First-principles data

amorphous gallium-zinc oxide (1:5 Ga:Zn), O atom (bonded to 1 Ga and 2 Zn; 1.65 Å from the defect) at interstitial H (charge -1; as a hydroxyl; nearest metals Zn at 2.3 Å, Zn at 2.4 Å, Zn at 2.5 Å, Ga at 2.5 Å and Zn at 2.7 Å) / DFT (r2SCAN) (remark: such values missed their lab check; a learned potential made the glass; metals trap two of the electrons, and in HSE06 such forms are almost never as stable as charge +1; includes a lasting rearrangement of the glass) / ¹⁷O quadrupole coupling constant (C_Q): 4.08 MHz / EFG tensor asymmetry: 0.44
amorphous indium-gallium oxide (3:1 In:Ga), O atom (bonded to 3 In and 1 Ga; 2.79 Å from the defect) at an O vacancy holding one H (charge +1; as H on metal; the missing O was bonded to 3 In and 1 Ga; nearest metals In at 2.0 Å, In at 2.4 Å, Ga at 2.5 Å, In at 2.6 Å and In at 2.8 Å) / HSE06 on r2SCAN geometries (remark: such values missed their lab check; a learned potential made the glass; includes a lasting rearrangement of the glass; the sign means little, as η is near 1) / ¹⁷O quadrupole coupling constant (C_Q): 3.04 MHz
a-In2O3, O atom (bonded to 4 In; 3.11 Å from the defect) at an O vacancy with one H 2.8 Å away (charge -1; as H on metal; the missing O was bonded to 4 In; the metals nearest to the vacant site are In at 1.8 Å, In at 2.1 Å, In at 2.1 Å, In at 2.6 Å and In at 3.7 Å) / LAK on r2SCAN geometries (remark: such values missed their lab check; a learned potential made the glass; it may ionize in a larger cell; metals trap two of the electrons, and in HSE06 such forms are almost never as stable as charge +1) / ¹⁷O quadrupole coupling constant (C_Q): -2.24 MHz
amorphous indium-gallium oxide (1:2 In:Ga), O atom (bonded to 1 In and 1 Ga; 2.70 Å from the defect) at interstitial H (charge -1; as a hydroxyl; nearest metals Ga at 2.4 Å, Ga at 2.5 Å, Ga at 2.6 Å, Ga at 2.6 Å and In at 2.8 Å) / DFT (r2SCAN) (remark: such values missed their lab check; a learned potential made the glass; metals trap two of the electrons, and in HSE06 such forms are almost never as stable as charge +1; includes a lasting rearrangement of the glass) / ¹⁷O quadrupole coupling constant (C_Q): -7.01 MHz / EFG tensor asymmetry: 0.31
amorphous indium gallium zinc oxide with an atomic ratio of In:Ga:Zn = 1:2:1, O atom (bonded to 1 In, 2 Ga and 1 Zn at 1.89 to 2.16 Å), pristine structure from quench run 7 / LAK on r2SCAN geometries (remark: such values missed their lab check; a learned potential made the glass) / ¹⁷O quadrupole coupling constant (C_Q): 2.11 MHz
amorphous indium-zinc oxide (1:5 In:Zn), O atom (neighbours Zn at 1.97 Å (which has 4 O), Zn at 2.01 Å (4 O), Zn at 2.02 Å (3 O), Zn at 2.06 Å (5 O); 2.65 Å from the defect) at an O vacancy holding one H (charge -1; as H on metal; the missing O was bonded to 1 In and 3 Zn; nearest metals Zn at 1.8 Å, Zn at 2.0 Å, Zn at 2.2 Å, In at 2.7 Å and Zn at 3.0 Å) / DFT (r2SCAN) (remark: such values missed their lab check; a learned potential made the glass; it may ionize in a larger cell; metals trap two of the electrons, and in HSE06 such forms are almost never as stable as charge +1; includes a lasting rearrangement of the glass) / ¹⁷O quadrupole coupling constant (C_Q): -2.11 MHz / EFG tensor asymmetry: 0.84
amorphous indium gallium zinc oxide with an atomic ratio of In:Ga:Zn = 2:3:1, O atom (bonded to 1 In and 2 Ga; 3.48 Å from the defect) at interstitial H (charge +1; as a hydroxyl; nearest metals In at 2.5 Å, In at 2.6 Å, In at 2.8 Å, In at 2.9 Å and Ga at 3.1 Å) / DFT (r2SCAN) (remark: such values missed their lab check; a learned potential made the glass) / ¹⁷O quadrupole coupling constant (C_Q): 5.44 MHz / EFG tensor asymmetry: 0.03
amorphous indium-gallium oxide (1:5 In:Ga), O atom (bonded to 3 Ga; 2.79 Å from the defect) at interstitial H (charge -1; as a hydroxyl; nearest metals Ga at 2.6 Å, Ga at 2.6 Å, Ga at 2.7 Å, Ga at 2.8 Å and Ga at 3.0 Å) / HSE06 on r2SCAN geometries (remark: such values missed their lab check; a learned potential made the glass; metals trap two of the electrons, and in HSE06 such forms are almost never as stable as charge +1; includes a lasting rearrangement of the glass) / ¹⁷O quadrupole coupling constant (C_Q): 6.21 MHz
amorphous indium gallium zinc oxide with an atomic ratio of In:Ga:Zn = 1:4:1, O atom (bonded to 1 In and 2 Ga; 2.61 Å from the defect) at an O vacancy with one H 2.6 Å away (charge -1; as H on metal; the missing O was bonded to 1 In and 2 Ga; the metals nearest to the vacant site are Ga at 1.4 Å, In at 1.9 Å, Ga at 2.1 Å, Zn at 3.1 Å and Ga at 3.4 Å) / LAK on r2SCAN geometries (remark: such values missed their lab check; a learned potential made the glass; metals trap two of the electrons, and in HSE06 such forms are almost never as stable as charge +1) / ¹⁷O quadrupole coupling constant (C_Q): 5.81 MHz
amorphous gallium-zinc oxide (1:2 Ga:Zn), O atom (bonded to 1 Ga and 3 Zn; to 1 Ga and 2 Zn without the defect; 2.61 Å from the defect) at an O vacancy holding one H (charge -1; as H on metal; the missing O was bonded to 4 Zn; nearest metals Zn at 1.7 Å, Zn at 2.0 Å, Zn at 2.3 Å, Zn at 2.7 Å and Zn at 3.3 Å) / DFT (r2SCAN) (remark: such values missed their lab check; a learned potential made the glass; it may ionize in a larger cell; metals trap two of the electrons, and in HSE06 such forms are almost never as stable as charge +1; includes a lasting rearrangement of the glass; the sign means little, as η is near 1) / ¹⁷O quadrupole coupling constant (C_Q): 2.59 MHz / EFG tensor asymmetry: 0.90
amorphous In-Ga oxide (In:Ga = 1:1), O atom (bonded to 1 In and 2 Ga; 3.70 Å from the defect) at interstitial H (charge -1; as H on metal; nearest metals In at 1.8 Å, Ga at 2.9 Å, Ga at 3.0 Å, Ga at 3.2 Å and Ga at 3.3 Å) / HSE06 on r2SCAN geometries (remark: such values missed their lab check; a learned potential made the glass; usually not the lowest form at this charge) / ¹⁷O quadrupole coupling constant (C_Q): 3.99 MHz
amorphous indium gallium zinc oxide with an atomic ratio of In:Ga:Zn = 4:1:1, O atom (bonded to 2 In and 1 Zn; 2.53 Å from the defect) at an O vacancy holding two H (charge +2; as one H on metal and a hydroxyl; the missing O was bonded to 3 In; nearest metals In at 2.1 Å, In at 2.1 Å, In at 2.2 Å, In at 3.0 Å and In at 3.5 Å) / HSE06 on r2SCAN geometries (remark: such values missed their lab check; a learned potential made the glass; the structure isn't a minimum in HSE06) / ¹⁷O quadrupole coupling constant (C_Q): 6.75 MHz